Calculated properties

a collision-limit estimate on CCSD(T)//PBE0-D3(BJ) with Lindemann falloff run on the gas-phase reaction WOCl2 → WOCl + Cl (remark: not checked against measurements; a ground state's spin is unsure) finished: lg(k_upper / s⁻¹) at 300 °C, 100 Pa of N2 = -26.4
a collision-limit estimate on PBE0-D3(BJ) run on gas-phase reaction BMe(NMe2)2 → BMe(NMe2) + NMe2 (remark: not checked against measurements) finished: common logarithm of an upper bound on the high-pressure-limit rate constant in s⁻¹ at 200 °C = -27.7, common logarithm of an upper bound on the high-pressure-limit rate constant in s⁻¹ at 300 °C = -19.4, common logarithm of an upper bound on the high-pressure-limit rate constant in s⁻¹ at 400 °C = -13.6
r2SCAN+rVV10+SOC run on adatom of H on free-standing monolayer WS2 (2H) under 2% biaxial compression (remark: such values missed their lab check) finished: (0/-) thermodynamic transition level above the valence band edge = 1.59 eV, (0/-) thermodynamic transition level below the conduction band edge = 0.17 eV, ε(0/-1) − E_vac = -4.06 eV
r2SCAN meta-GGA run on amorphous InGaZnO4 (cooled at 3 K/ps), Ga atom (bonded to 4 O; 2.71 Å from the defect) at interstitial H (charge -1; as a hydroxyl; nearest metals Zn at 2.5 Å, Ga at 2.7 Å, Ga at 2.8 Å, Zn at 2.8 Å and In at 2.9 Å) (remark: such values missed their lab check; a learned potential made the glass; metals trap two of the electrons, and in HSE06 such forms are almost never as stable as charge +1) finished: NQCC C_Q for Ga-71 = 26.4 MHz, EFG asymmetry parameter η = 0.64
B3LYP-D4/C-PCM run on aqueous cleavage of the Si-O bond of Si(CH3)3-OSi(OH)3 (a cluster model of a silylated oxide or low-k film) by OH⁻ with N(CH3)4⁺, with 3 extra water molecules treated explicitly, 1 mol L⁻¹ preassembled etchant, via an associative pathway (remark: this method missed its lab check) finished: free energy rise between the two structures that determine the ωB97M-V barrier (25 °C) = 102.9 kJ/mol
rev-vdW-DF2 run on single C atom bound to the Al/Sc-terminated Al3Sc(111) slab already bearing 13.8 N adatoms per nm², surface cell area 1.16 nm² (remark: this method missed its lab check on clean surfaces; the surface itself rearranges; the layer rearranges into a higher form than its reference, and a lower one may exist; an adsorbed atom has sunk below the surface; an adsorbed state may be short-lived; the layer has a lower arrangement that the search missed; the layer is metastable) finished: energy of formation from CH4(g) and H2(g) = 2.74 eV, adsorption energy relative to that on the clean surface (positive = destabilized) = 1.41 eV
PBE0-D3(BJ) run on gaseous LaCl2(OH) finished: dipole moment μ = 4.21 D, energy of the highest-lying occupied molecular orbital = -8.39 eV, theoretical HOMO–LUMO gap = 6.33 eV, ZPE = 35.9 kJ/mol, S⦵(298 K) = 367 J/(mol K), harmonic frequency of the mode with the highest IR intensity = 588 cm-1
HSE06 hybrid DFT run on MgO, O-site P, energetically preferred configuration in each charge state (remark: not checked against measurements) finished: defect relaxation volume in charge state +1 at E_F = E_VBM = 18.8 Å3, trace of the relaxation volume tensor for q = +1, E_F at the CBM = 29.1 Å3
HSE06 hybrid DFT run on zinc-blende InP [F-43m], Ga on P's site, net spin 2 μB at charge +2 and 3 μB at charge +1 (remark: one charge is never the lowest (negative U); the same atoms are lower as another defect; the spin is unsure; from an extrapolated curve; such barriers missed their lab check, and real ones can be far lower) finished: classical electron trapping barrier from configuration-coordinate potential energy curves, defect charge +2 before capture = 0.11 eV
LAK on r2SCAN geometries run on amorphous In-Ga-Zn-O (In:Ga:Zn = 2:1:2), In atom (with a share of the trapped electrons; neighbours O at 2.15, 2.18 and 2.46 Å; nearest metal In at 2.81 Å; 2.0 Å from the defect) at an O vacancy (charge 0; the missing O was bonded to 2 In and 2 Zn; nearest metals In at 2.0 Å, In at 2.2 Å, Zn at 2.6 Å, Zn at 3.1 Å and In at 3.7 Å) (remark: such values missed their lab check, which had only other elements; a learned potential made the glass; it may ionize in a larger cell) finished: ¹¹⁵In NQCC (C_Q) = -374 MHz, EFG asymmetry parameter η = 0.59
r2SCAN ΔSCF on r2SCAN+rVV10 geometries run on pristine p(2×2)-reconstructed Si(100) with buckled dimers, Al atom (bonded to H and 2 C, and to 3 Si of the surface) of intact adsorbed AlHMe2, θ = 0.85 nm⁻² (remark: not checked against measurements; at best metastable, as a reacted form is lower) finished: initial-state part of the Al 2p3/2 shift (relative to Al bonded to H and 2 C in gaseous AlHMe2) = 2.92 eV
r2SCAN meta-GGA run on zinc-blende CSi, C-site Gd, q = +3, Gd displaced from the lattice site after relaxation finished: minimum principal value of the onsite force-constant tensor Φ_ii of the gadolinium atom = 8.4 eV/Å², intermediate principal value of the onsite force-constant tensor Φ_ii of the gadolinium atom = 20.0 eV/Å², Gd self-force constant along the stiffest principal axis = 31.7 eV/Å²